Calculated properties

Formula, Symmetry, System, Functional, Remark, Result
"polar orthorhombic (Pca21) ZrO2 with Gd on 6.25% of the cation sites, Ge on 3.12% of the cation sites and compensating vacancies on 1.56% of the O sites", -, "stress-free, one quasi-random Zr29Gd2GeO63 cell, single domain, axis 1 the long one and 3 along the polarization as counted from fluorite", r2SCAN+rVV10, not checked against measurements, piezoelectric constant d31 -0.3 pm/V; piezoelectric constant d32 -3.6 pm/V; piezoelectric constant d15 2.9 pm/V; piezoelectric constant d24 13.9 pm/V
"Mg/Zr co-doped zinc-blende GaN (25% Mg and 25% Zr, as fractions of cation sites)", -, "stress-free, one quasi-random Ga24Mg12Zr12N48 cell", LDA, not checked against measurements, lattice constant a 4.627 Å
2H-MoS2, P63/mmc, "K on Mo's site, with the pure elements as reservoirs", rev-vdW-DF2 with HSE06 band edges, not converged with the cell's size; a lower state may be missing; not checked against measurements, formation energy with Fermi level in mid gap 6.59 eV; most stable charge with Fermi level in mid gap -2 e
reaction Ru(C6H6)(chd)* → Ru(cyclo[CCHCHCHCHCH])(chd)* + H* on Ru(0001) precovered with 3.8 CO per nm², -, "1.59 nm² cell, chd: 1,3-cyclohexadiene", r2SCAN+rVV10//rev-vdW-DF2, this method puts whole depositions too far uphill, reaction energy (each species adsorbed separately) -2.38 eV
missing hafnium atom on the C49 HfSi2(001) surface terminated by both hafnium and silicon, -, ideal cut, PBEsol + transition-state theory with r2SCAN vibrations, the same calculation in r2SCAN missed its lab check on pure metals' adatoms; its lowest form is Si vacancy plus Si on Hf's site; a lower path may exist; this ideal face wouldn't be stable in equilibrium, "log10 of the defect's own diffusion coefficient in cm²/s at 300 °C (along [100]) -18.8; log10 of the surface mass-transport diffusivity δD in cm³/s at 100 °C (along [100], stoichiometric crystal) -47.4; log10 of the surface mass-transport diffusivity δD in cm³/s at 300 °C (along [100], stoichiometric crystal) -33.5; log10 of the surface mass-transport diffusivity δD in cm³/s at 400 °C (along [100], stoichiometric crystal) -29.7"
bare TiN(100) versus amorphous HfO2 with 6.7 OH per nm², -, "initial uptake of tetrakis(dimethylamido)hafnium after the inhibitor butylphosphonic acid (100 Pa; a layer with a one-molecule gap in each cell wherever it stays), precursor at 10 Pa", transition-state theory on r2SCAN+rVV10 (no better than guessing on published processes), "this method missed its lab check on sticking probabilities; first steps on ideal surfaces, not a film's selectivity; one patch of a glass that a learned potential made; this approach missed its lab check on selectivity; uptake on HfO2 may be too high; uptake on TiN(100) is rough", log10 of the uptake rate on TiN(100) over that on HfO2 (150 °C) -22.5; log10 of the uptake rate on TiN(100) over that on HfO2 (250 °C) -19.4
hydroxylated m-HfO2(001) slab with 7.6 bridge-bonded OH per nm² of surface, -, "O atom (in C6H17HfN2O; bonded to H and Hf, and to Hf of the surface) of the adsorbed product of the step O-Hf(NEtMe)3* + H2O → O-Hf(NEtMe)2(OH)* + HNEtMe (earlier: Hf(NEtMe)4 binds at O-H and loses NEtMe as HNEtMe), coverage 0.95 per nm²", r2SCAN+rVV10, the product may have lower forms, bond length O-H 0.96 Å; bond length O-Hf 2.09 Å; bond length O-Hf (to the surface) 2.26 Å; height above the adsorbate-free surface's top heavy atom 0.9 Å
alpha-quartz SiO2, -, "oxygen–carbon complex (O(i)–C(Si)), charge +1, spin 1/2, about C1 symmetry, nucleus: C with 3 O at 1.27 to 1.28 Å, part of the defect, 3.01 Å from the atom with the most spin", r2SCAN on HSE06 geometries, in a test radical the isotropic part was over 25% off the all-electron value, isotropic ¹³C hyperfine coupling a -0.36 MHz; axial ¹³C hyperfine coupling b (A∥ = a + 2b) 0.57 MHz
beta-Si3N4, -, "hydrogen–vacancy complex (H(i)–v(N)), charge -3, spin 1/2, on the N site with 3 Si at a mean 1.74 Å, about Cs symmetry, nucleus: Si with 4 N at 1.69 to 1.77 Å, 3.41 Å from the atom with the most spin", HSE06, the isotropic part lacks core polarization, isotropic ²⁹Si hyperfine coupling a -44.3 MHz; axial ²⁹Si hyperfine coupling b (A∥ = a + 2b) -2.20 MHz
aqueous [Ru(C4H5O6)(H2O)4]²⁺, -, "octahedral, doublet, ligand bound by 1 alcohol O and 1 carboxyl O, protonated at alcohol O and carboxyl O ×2; ligand, in any protonation state: L-tartrate", ωB97M-V/SMD//B3LYP-D4 with 12 explicit outer waters, -, total intrinsic atomic orbital charge on the outer waters 0.90 e
wurtzite GaN, P63mc, "interstitial F, charge 0, spin 1/2, about Cs symmetry, nucleus: Ga with 4 N at 1.96 to 1.97 Å, 2.63 Å from the atom with the most spin", HSE06, this charge is never the stable one, quadrupole coupling eQVzz/h of ⁶⁹Ga 4.28 MHz; field-gradient asymmetry η 0.80; net spin on the atom (in its Voronoi cell) -0.001 electrons; net s spin on the atom (in its PAW sphere) -0.002 electrons; net p spin on the atom (in its PAW sphere) -0.005 electrons; net d spin on the atom (in its PAW sphere) 0.003 electrons
a-InGaZnO (In:Ga:Zn = 1:3:2), -, "O atom (neighbours Ga at 1.82 Å (which has 4 O), Ga at 1.83 Å (4 O), Zn at 2.06 Å (4 O); 3.9 Å from the defect) at an O vacancy (charge 0; the missing O was bonded to 1 In, 1 Ga and 1 Zn; nearest metals Zn at 1.7 Å, In at 2.0 Å, Ga at 2.6 Å, Zn at 3.2 Å and Ga at 3.6 Å)", LAK on r2SCAN geometries, such values missed their lab check; a learned potential made the glass, quadrupole coupling C_Q of ¹⁷O 4.13 MHz; field-gradient asymmetry η 0.71